amorphous Si3N4 with 4.3 NH2 and 4.3 NH per nm², dichlorobis(cyclopentadienyl)hafnium adsorbed on a full inhibitor layer of acetic acid (bound by AcOH + NH2* → C2H3O2* + NH3; 4.3 per nm²), less one molecule per cell,, 1.16 nm² cell
functional: transition-state theory on r²SCAN+rVV10
remark: not checked against measurements; one patch of a glass that a learned potential made; the slab has a lower form; with estimated vibrations
Arrhenius activation energy of molecular desorption (250 °C): 0.94 eV
log10 of the prefactor of molecular desorption in s⁻¹ (250 °C): 17.6
log10 of the rate constant of molecular desorption in s⁻¹ (150 °C): 6.5
log10 of the rate constant of molecular desorption in s⁻¹ (250 °C): 8.6
log10 of the rate constant of molecular desorption in s⁻¹ (350 °C): 10.1

bare (0001) face of ruthenium, triisobutylaluminium adsorbed, 1.57 nm² periodic slab model
functional: transition-state theory on rev-vdW-DF2//r²SCAN+rVV10
remark: this method missed its lab check on desorption
Arrhenius activation energy of molecular desorption (250 °C): 2.70 eV
log10 of the rate constant of molecular desorption in s⁻¹ (150 °C): -11.9
log10 of the rate constant of molecular desorption in s⁻¹ (250 °C): -5.7
log10 of the rate constant of molecular desorption in s⁻¹ (350 °C): -1.6
log10 of the rate constant of molecular desorption in s⁻¹ (450 °C): 1.4

amorphous Al2O3 with no terminating surface groups, aniline adsorbed, 1.11 nm² periodic slab model
functional: transition-state theory on rev-vdW-DF2//r²SCAN+rVV10
remark: this method missed its lab check on desorption; one patch of a glass that a learned potential made
Arrhenius activation energy of molecular desorption (250 °C): 1.49 eV
log10 of the rate constant of molecular desorption in s⁻¹ (150 °C): 0.3
log10 of the rate constant of molecular desorption in s⁻¹ (250 °C): 3.7
log10 of the rate constant of molecular desorption in s⁻¹ (350 °C): 6.0
log10 of the rate constant of molecular desorption in s⁻¹ (450 °C): 7.6

4H-SiC(0001), with one H on each top Si atom, aniline adsorbed, 0.98 nm² cell
functional: transition-state theory on ωB97M-V//r²SCAN+rVV10
remark: not checked against measurements; on the hexagonally stacked one of this polytype's two terraces
Arrhenius activation energy of molecular desorption (250 °C): 0.46 eV
log10 of the rate constant of molecular desorption in s⁻¹ (150 °C): 10.9
log10 of the rate constant of molecular desorption in s⁻¹ (250 °C): 12.0
log10 of the rate constant of molecular desorption in s⁻¹ (350 °C): 12.7
log10 of the rate constant of molecular desorption in s⁻¹ (450 °C): 13.1

methyl-functionalized amorphous SiO2 (model of SiOCH) with 2.8 Si-CH3/nm² and 1.4 OH/nm², dimethylbis(methylcyclopentadienyl)hafnium adsorbed, 1.45 nm² periodic slab model
functional: transition-state theory on ωB97M-V//r²SCAN+rVV10
remark: not checked against measurements; one patch of a glass that a learned potential made; the slab may have a lower form
Arrhenius activation energy of molecular desorption (250 °C): 0.77 eV
log10 of the rate constant of molecular desorption in s⁻¹ (150 °C): 8.5
log10 of the rate constant of molecular desorption in s⁻¹ (250 °C): 10.3
log10 of the rate constant of molecular desorption in s⁻¹ (350 °C): 11.4
log10 of the rate constant of molecular desorption in s⁻¹ (450 °C): 12.3

bare (111) face of copper, HfCl4 adsorbed on a full inhibitor layer of 2,2,6,6-tetramethyl-3,5-heptanedione (enol) (bound by Hthd → C11H19O2* + ½ H2; 1.3 per nm²), less one molecule per cell,, 1.48 nm² periodic slab model
functional: transition-state theory on r²SCAN+rVV10
remark: not checked against measurements; with estimated vibrations
Arrhenius activation energy of molecular desorption (250 °C): 1.45 eV
log10 of the prefactor of molecular desorption in s⁻¹ (250 °C): 16.8
log10 of the rate constant of molecular desorption in s⁻¹ (150 °C): -0.4
log10 of the rate constant of molecular desorption in s⁻¹ (250 °C): 2.9
log10 of the rate constant of molecular desorption in s⁻¹ (350 °C): 5.1

a-HfO2 slab with 6.7 surface OH per nm², CF3C2H4SH adsorbed, 1.19 nm² periodic slab model
functional: transition-state theory on r²SCAN+rVV10
remark: not checked against measurements; one patch of a glass that a learned potential made
Arrhenius activation energy of molecular desorption (250 °C): 1.07 eV
log10 of the prefactor of molecular desorption in s⁻¹ (250 °C): 18.7
log10 of the rate constant of molecular desorption in s⁻¹ (150 °C): 5.9
log10 of the rate constant of molecular desorption in s⁻¹ (250 °C): 8.3
log10 of the rate constant of molecular desorption in s⁻¹ (350 °C): 10.0
log10 of the rate constant of molecular desorption in s⁻¹ (450 °C): 11.2

bare (110) face of tungsten, (cyclopentadienyl)tris(dimethylamido)hafnium adsorbed on a full inhibitor layer of ethanol (bound by EtOH → C2H5O* + ½ H2; 6.7 per nm²), 1.48 nm² periodic slab model
functional: transition-state theory on r²SCAN+rVV10
remark: not checked against measurements; with estimated vibrations
Arrhenius activation energy of molecular desorption (250 °C): 0.65 eV
log10 of the prefactor of molecular desorption in s⁻¹ (250 °C): 19.1
log10 of the rate constant of molecular desorption in s⁻¹ (150 °C): 11.3
log10 of the rate constant of molecular desorption in s⁻¹ (250 °C): 12.8

hydroxylated (-111) surface of monoclinic ZrO2, with 4.5 bridging OH groups per nm², bis(tert-butylimido)bis(dimethylamido)molybdenum adsorbed, 1.33 nm² periodic slab model
functional: transition-state theory on r²SCAN+rVV10
remark: not checked against measurements; includes a rearrangement of the surface
Arrhenius activation energy of molecular desorption (250 °C): 2.09 eV
log10 of the prefactor of molecular desorption in s⁻¹ (250 °C): 24.5
log10 of the rate constant of molecular desorption in s⁻¹ (150 °C): -0.4
log10 of the rate constant of molecular desorption in s⁻¹ (250 °C): 4.4
log10 of the rate constant of molecular desorption in s⁻¹ (350 °C): 7.6
log10 of the rate constant of molecular desorption in s⁻¹ (450 °C): 9.9

bare TiN(100), MoO2Br2 adsorbed on a full inhibitor layer of bis(dimethylamino)dimethylsilane (bound by SiMe2(NMe2)2 → SiC4H12N* + C2H6N*; 1.1 per nm²), 1.78 nm² cell
functional: transition-state theory on r²SCAN+rVV10
remark: not checked against measurements; with estimated vibrations
Arrhenius activation energy of molecular desorption (400 °C): 4.02 eV
log10 of the prefactor of molecular desorption in s⁻¹ (400 °C): 19.1
log10 of the rate constant of molecular desorption in s⁻¹ (250 °C): -19.7
log10 of the rate constant of molecular desorption in s⁻¹ (400 °C): -11.1
log10 of the rate constant of molecular desorption in s⁻¹ (550 °C): -5.6

a-TiO2 slab with 4.1 surface OH per nm², HfCl4 adsorbed, 1.46 nm² periodic slab model
functional: transition-state theory on optB88-vdW//r²SCAN+rVV10
remark: not checked against measurements; one patch of a glass that a learned potential made
Arrhenius activation energy of molecular desorption (250 °C): 1.83 eV
log10 of the rate constant of molecular desorption in s⁻¹ (150 °C): -4.2
log10 of the rate constant of molecular desorption in s⁻¹ (250 °C): 0.0
log10 of the rate constant of molecular desorption in s⁻¹ (350 °C): 2.8
log10 of the rate constant of molecular desorption in s⁻¹ (450 °C): 4.8

amorphous WO3 with 4.1 OH per nm² (a model of tungsten's native oxide), carrying the product of O-H* + Ru(EtCp)2 → O-Ru(EtCp)* + EtCpH, H2 adsorbed, 1.46 nm² cell
functional: transition-state theory on optB88-vdW//r²SCAN+rVV10
remark: not checked against measurements; one patch of a glass that a learned potential made
Arrhenius activation energy of molecular desorption (250 °C): 0.24 eV
log10 of the rate constant of molecular desorption in s⁻¹ (150 °C): 12.4
log10 of the rate constant of molecular desorption in s⁻¹ (250 °C): 13.0